Compound; Symmetry; Method; Heat of formation [eV/atom]
Pb2Zr11N10; P-3m1; DFT-r2SCAN; -1.70
NbGaGe; Cmcm; DFT-r2SCAN; -0.36
Zr9In4C6; R-3m; DFT-r2SCAN; -0.86
Al₇RhO₁₂; P1̄; DFT-HSE06; -2.85
Sc₁₆AuGe₁₁; P4̄; DFT-r2SCAN; -0.89
Bi₄Sb₂Te₃; P3̄m1; r²SCAN+D4; -0.15
TiGe₂O₆; P4₂/mnm; r²SCAN+rVV10; -2.36
Na₂PtCuAl₄Si₂; I4/mmm; DFT-r2SCAN; -0.36
Ag₁₆RhB₁₅O₃₂; P1; r²SCANh; -1.55
Rb3LiZn2Mo4O16; I-42d; DFT-r2SCAN; -2.17
Li₅Ho₆CuO₁₂; P2₁/m; DFT-r2SCAN; -3.11
Zr6Mo12O47Se; Cm; r²SCAN+rVV10; -2.49